Calculated properties

DD-PBE0 on HSE06 geometries predicts that lanthanum on the aluminum site adjacent to silicon on the aluminum site in corundum (Al₂O₃) (charge 0, spin 1/2, about C1 symmetry, nucleus: La with 9 O at 2.09 to 2.97 Å, part of the defect, 2.94 Å from the atom with the most spin) (remark: this charge is never the stable one; the isotropic part lacks core polarization) has an isotropic HFCC for lanthanum-139 of 37.6 MHz and a lanthanum-139 axial hyperfine parameter b (with A∥ = a + 2b) of 4.13 MHz.
LAK on r2SCAN geometries gives a Zn atom (bonded to 4 O at 1.94 to 2.09 Å) in amorphous multicomponent oxide with In, Ga and Zn cations in a mole ratio of 2:1:2 (pristine structure from quench run 5) (remark: such values missed their lab check; a learned potential made the glass) a C_Q(⁶⁷Zn) of 19.6 MHz.
rev-vdW-DF2 predicts that decomposition of Mo(CO)₆* to Mo(CO)₅* + CO* on t-MoSi₂(112) with Si termination and a precoverage of 4.8 I/nm² (slab cell with a surface area of 1.65 nm²) (remark: this method missed its lab check on clean surfaces' barriers) has an activation energy (E_a) relative to the adsorbed reactant state of 1.32 eV and an apparent activation barrier, referenced to the gas-phase reactant of 0.95 eV.
transition-state theory on RPBE with r2SCAN+rVV10's prefactor predicts that a single Sb atom adsorbed at an A-type, square-microfaceted step of Al(111) (remark: the same calculation in r2SCAN+rVV10 missed its lab check on barriers; the prefactor is assumed, and may be tenfold off) has an interlayer mass-transport rate per path, exchange mechanism, downward, at 25 °C of 8700 s⁻¹, an interlayer mass-transport rate per path, exchange mechanism, downward, at 100 °C of 420000 s⁻¹, an interlayer mass-transport rate per path, exchange mechanism, downward, at 250 °C of 3.5e+07 s⁻¹ and an interlayer mass-transport rate per path, exchange mechanism, downward, at 400 °C of 4.1e+08 s⁻¹.
DD-PBE0 on HSE06 geometries predicts that tin on the silicon site adjacent to a copper interstitial defect in alpha-quartz SiO₂ (P3₂21, #154) (charge state 0, total spin 1/2, approximate point group C1) (remark: this charge is never the stable one) has a total copper spin population of 0.01 electrons, a total oxygen spin population of 0.51 electrons, a total silicon spin population of 0.01 electrons and a total tin spin population of 0.48 electrons.
r2SCAN ΔSCF on r2SCAN+rVV10 geometries predicts that a surface O atom (bonded to 3 Hf, and to Al of the adsorbate; 3.1 Å below the adsorbate-free surface's top heavy atom) beside intact adsorbed AlMe3 on amorphous HfO₂ bearing 6.7 fluorine atoms per square nanometer (at a coverage of 0.84/nm²) (remark: its lab check passed, but had no case like this; one small patch, and a learned potential made the glass; the surface is metastable, as it has a lower form) has a BE(O 1s) relative to E_vac of the surface prior to adsorption (single-line experimental calibration) of 536.55 eV, an O 1s core-level shift with respect to the substrate line of 0.91 eV, an O 1s CLS in the initial-state approximation, relative to the substrate peak of 0.71 eV and an O 1s XPS shift due to final-state effects, measured from the substrate's own peak of 0.20 eV.
r2SCAN+rVV10 gives a shorted capacitor of wurtzite Zn0.67Mg0.33O (0001) between N-ended ZrN(111) electrodes (8 cation planes thick, ordered alloy with zigzag chains of the rarer cation, rock-salt ZrN strained to fit the film, abrupt single-domain model, at the interface that the polarization points away from) (remark: not checked against measurements; an electrode reconstructed) an interplanar distance from the film's interfacial cation layer to the nearest electrode plane of 3.12 Å, a buckling Δz of the first electrode plane of 0.04 Å, a Bader charge per unit area of the electrode half nearer the interface of 3.62 e/nm², an average Bader charge per O atom in the film's outermost O layer of -1.40 e and a maximum protrusion of film oxygen beyond the film's outermost cations of 0.59 Å.
HSE06 gives magnesium on the zirconium site adjacent to yttrium on the zirconium site in m-ZrO₂ (charge 0, spin 1/2, about C1 symmetry, nucleus: Zr with 7 O at 2.11 to 2.28 Å, 3.12 Å from the atom with the most spin) (remark: the isotropic part lacks core polarization) a ⁹¹Zr dipolar hyperfine term T (A∥ = a_iso + 2T) of -0.51 MHz.